Computed values

Compound & Symmetry & Case & Theory & Remark & Defect formation energy [eV] \\
\hline
tetragonal ThP2S6 & P42/m & neutral vacant S site (2-fold site), 36-site supercell, all Δμ = 0 relative to the elemental phases & GGA-PBEsol & - & 1.14 \\
tetragonal ScTiAl6 & P4/mmm & neutral Al-on-Sc antisite defect, 32-site supercell, all Δμ = 0 relative to the elemental phases & GGA-PBEsol & - & 2.53 \\
tetragonal Ba3InSe4Cl & I4/mcm & neutral interstitial Li, 36-site supercell, all Δμ = 0 relative to the elemental phases & PET-OMat-S+D3(BJ) (machine-learned potential) & - & -0.32 \\
hexagonal ScZrCu4Ga2 & P-6m2 & neutral vacant Cu site (next to 4 Cu, 3 Ga, 3 Sc and 1 Zr), 32-site supercell, all Δμ = 0 relative to the elemental phases & HSE06 hybrid DFT & doubtful: it includes the strain energy of another functional's geometry & 1.07 \\
ZrMnPt2 & I4/mmm & neutral Zr vacancy, 32-atom cell, from the pure elements & PET-OMat-S (machine-learned potential) & - & 2.85 \\
monoclinic In6GaAlN8 & Cm & neutral vacant In site (site 6 of 6), 32-site supercell, all Δμ = 0 relative to the elemental phases & DFT-LDA & doubtful: it includes the strain energy of another functional's geometry & 6.93 \\
TaNbRu4Rh2 & Pmm2 & neutral Ru vacancy (site 4 of 4), 32-atom cell, from the pure elements & r2SCAN meta-GGA & - & 2.21 \\
orthorhombic Sr4Zn3Ga & Pmm2 & neutral vacant Sr site (next to 2 Ga and 5 Zn), 32-site supercell, all Δμ = 0 relative to the elemental phases & r2SCAN meta-GGA & - & 1.77 \\
monoclinic InGa5P6 & Pm & neutral vacant Ga site (site 2 of 5), 24-site supercell, all Δμ = 0 relative to the elemental phases & r²SCAN+D3(BJ)-ATM & - & 4.73 \\
monoclinic Cd5ZnS3Se3 & Pm & neutral vacant Cd site (site 4 of 5), 24-site supercell, all Δμ = 0 relative to the elemental phases & AM05 & doubtful: it includes the strain energy of another functional's geometry & 3.47 \\
trigonal RuRh2Ga3 & P-3m1 & neutral vacant Rh site (site 3 of 3), 36-site supercell, all Δμ = 0 relative to the elemental phases & r2SCAN meta-GGA & - & 1.88 \\
trigonal Hf3AlCN & P-3m1 & neutral vacant Hf site (next to 6 C), 48-site supercell, all Δμ = 0 relative to the elemental phases & MACE-MPA-0 (machine-learned potential) & - & 6.60 \\